Calculated properties

With PBEsol, we obtain for tetragonal RbInH4 (I-4m2) a K_0 of 10 GPa.
With r2SCAN+rVV10, we obtain for Cs2CaH2Cl2 (P4/mmm) (remark: doubtful) a hole eff. mass (directional harmonic avg.) of 3.443 m0.
With LDA, we obtain for an atomically thin sheet of In2TeSe a computed E_g of 1.31 eV.
Calculations on a sheet of Zr2TaNbS4Se4 (-0.75% biaxial strain in its plane) with r2SCAN (remark: doubtful) yield a work function of 5.27 eV.